With DD-PBE0, we obtain for H_i in a-Ga-Zn-O (Ga:Zn = 1:5) (150-atom sample no. 2, Fermi level at the conduction band minimum, against ½H2) (remark: a learned potential made the glass; the activation energy is too high, to judge by measurements) a formation energy of the most stable site plus percolation barrier for migration, charge +1 of 0.93 eV.

Calculations on the reaction Si2H6(g) → SiH3* + SiH3* (dissociative adsorption) at the two atoms of the upper terrace's last dimer (bare Si and bare Si) on otherwise H-saturated Si(001)(2×1) containing rebonded SB steps (4.73 nm² cell) with HSE06-D3(BJ)//r²SCAN+rVV10 with a CCSD(T) cluster correction (remark: not checked against measurements) yield an adsorption energy before reaction, E(adsorbed) − E(separated) of -0.25 eV and a reaction energy with the separated reactants as the zero of energy, to the product of -2.54 eV.

Calculations on an In atom (bonded to 5 O; to 6 O without the defect; 2.37 Å from the defect) at an O vacancy (charge +2; the missing O was bonded to 1 In, 1 Ga and 2 Zn; nearest metals In at 2.4 Å, Zn at 2.4 Å, Ga at 2.6 Å, Zn at 3.0 Å and Zn at 3.2 Å) in a-InGaZnO4 cooled at a rate of 270 × 10¹² K/s with r²SCAN (remark: such values missed their lab check, which had only other elements; a learned potential made the glass) yield a nuclear quadrupole interaction constant C_Q(¹¹⁵In) of 324 MHz and an asymmetry parameter of the nuclear quadrupole interaction of 0.65.

With r²SCAN+rVV10, we obtain for a top Hf atom (originally bonded to 5 F and 1 O) carrying 1 Cl (the surface has 1 F fewer) on a-HfO2 surface, F surface density 6.7 nm⁻² (1.19 nm² cell) (remark: one patch of a glass that a learned potential made; the surface is metastable, as it has a lower form) a q_Bader(Hf) of 2.83 e, a displacement of the Hf atom away from the surface of 0.11 Å, a smallest bond length linking the hafnium atom to the surface of 2.04 Å and a number of surface bonds retained by the Hf atom of 5.